Calculated properties

Formula  Space group  System  Method  Remark  Result
rhombohedral Cr3PdN  #166  copper replacing palladium, substitution level 1/7  GGA-PBEsol  doubtful  largest spin moment on one atom 0.479 μB
orthorhombic HfZr2N  #71  -  r²SCAN  -  lattice constant a 3.351 Å; lattice constant b 4.384 Å; lattice constant c 9.868 Å; density 8.589 g/cm³; mean distance to the nearest neighbour 2.231 Å; shortest distance between two atoms 2.192 Å
monoclinic MoRu  #5  -  r²SCAN  -  shortest distance between two atoms 2.610 Å
orthorhombic BaZnO2(100) surface  #33  12.6 Å slab  GGA-PBEsol  -  surface energy 0.51 J/m²
cubic Sr2CoNbO6  #225  neutral antisite cobalt on the niobium sublattice, 40-atom supercell  GGA-PBEsol  -  net spin moment of the cell 6 μB; largest spin moment on one atom 2.604 μB
orthorhombic Ta5Ru(010) surface  #65  20.5 Å slab  vdW-DF2  -  density of states within about 0.2 eV of the Fermi level 0.892 states/eV per atom
hexagonal Hf6GaBi2  #189  -  GGA-PBEsol  -  density of states within about 0.4 eV of the Fermi level 0.409 states/eV per atom; shear modulus (Hill average) 54.88 GPa; Young's modulus (Hill average) 142.5 GPa; elastic constant C11 197.3 GPa; elastic constant C12 92.03 GPa; elastic constant C13 84.60 GPa
Ti2Mo5  R-3m  V substituting for Mo (site 2 of 3), 1 in 20  r²SCAN  -  lattice constant a 4.435 Å; lattice constant c 19.17 Å; mean distance from the doped site to its 14 nearest neighbours 2.897 Å; change in volume per atom -0.418 %
Hg3ZnSe2Te2  R3m  -  HISS  -  calculated gap between filled and empty levels 0.163 eV
triclinic TiSn3S5Se3  #1  neutral missing sulfur atom (site 2 of 5), 24-atom simulation cell, with respect to the elemental phases  SevenNet-l3i5 (machine-learned potential)  doubtful: it includes the strain energy of another functional's geometry  formation energy 0.94 eV
tetragonal In3S4  #141  cadmium replacing indium (6-fold site), substitution level 1/12  r2SCAN+D3(BJ)-ATM  -  substitution energy -0.74 eV
tetragonal PbSnSe2  #129  chlorine replacing selenium (next to 1 Pb and 5 Sn), 25% Cl substitution  HSE  -  calculated gap between filled and empty levels 0.000 eV
stannite Cu2HgSiTe4  #121  -  mTASK  -  calculated widest gap near the Fermi level 0.491 eV; calculated gap between filled and empty levels 0.491 eV
trigonal ScNi2B  #153  silver replacing nickel, substitution level 1/18  GGA-PBEsol  -  substitution energy 1.59 eV
tetragonal V4W5  #139  -  r²SCAN  -  formation energy -0.08 eV per atom
tetragonal CaRhP  #109  -  DFT-LDA  -  density of states within about 0.2 eV of the Fermi level 0.459 states/eV per atom
NiAg7Al8  Pm-3m  -  r2SCAN+rVV10  -  density of states within about 0.4 eV of the Fermi level 0.346 states/eV per atom
MoIrSi  Pnma  neutral Si vacancy, 24-atom cell, from the pure elements  DFT-LDA  doubtful: it includes the strain energy of another functional's geometry  formation energy 3.48 eV
triclinic Ga5Al2As4Sb3  #1  neutral missing arsenic atom (site 2 of 4), 42-atom simulation cell, with respect to the elemental phases  r²SCAN  doubtful  formation energy 3.43 eV
CdCoOS  -  (100)-oriented slab, film thickness ~11 Å, plane indexed on the ordered lattice, Pb replacing the outermost Cd atoms  BEEF-vdW  doubtful: the cells may differ in a second way, such as a distortion that only some of them made, so their differences needn't come from the stated change  density of states within about 0.2 eV of the Fermi level 0.461 states/eV per atom; spin polarisation near the Fermi level -76.42 %; largest spin moment on one atom 2.245 μB
trigonal SnPtS2Te2  #156  -  HSE06+D3(BJ)  -  density of states within about 0.4 eV of the Fermi level 0.199 states/eV per atom
monoclinic CuHgF5  #12  silver replacing mercury, substitution level 1/4  PET-OMat-S (machine-learned potential)  -  substitution energy 0.54 eV
triclinic Ti8Ru5Ir  #1  -  HSE  -  calculated band gap 0.00 eV
trigonal VReMoO8  #156  -  r²SCAN  doubtful: it includes the strain energy of another functional's geometry  formation energy -2.05 eV per atom
Ti2In  I4/mmm  -  PET-OMat-S (machine-learned potential)  -  bulk modulus 103 GPa
monoclinic Sc2Cu2Si3  #11  neutral antisite copper on the scandium sublattice (12-fold site), 28-atom supercell  r²SCAN  -  density of states within about 0.4 eV of the Fermi level 0.238 states/eV per atom
orthorhombic ScIrAl2(001) surface  #63  10.5 Å slab  r²SCAN  -  mean distance to the nearest neighbour 2.525 Å; distance between the film's outermost nuclei 9.603 Å; shortest distance between two atoms 2.425 Å
tetragonal Mg2NbPd3(101) surface  #123  11.3 Å slab  r²SCAN  -  mean distance to the nearest neighbour 2.692 Å; distance between the film's outermost nuclei 10.64 Å; shortest distance between two atoms 2.639 Å
TaNbMoCr  F-43m  (110) surface, 8.9 Å film  rMS-RPBEl  -  density of states within about 0.2 eV of the Fermi level 1.056 states/eV per atom
PdGeSe3  C2/m  -  mTASK  -  electron effective mass 0.46 electron masses
tetragonal zircon BiVO4  I41/amd  Si substituting for Bi, 1 in 6  GGA-PBEsol  -  net spin moment of the cell 1 μB; largest spin moment on one atom 0.831 μB
monoclinic Na2AcYSe4  #10  neutral missing actinium atom, 32-atom supercell  r²SCAN  -  net spin moment of the cell 3 μB; largest spin moment on one atom 0.402 μB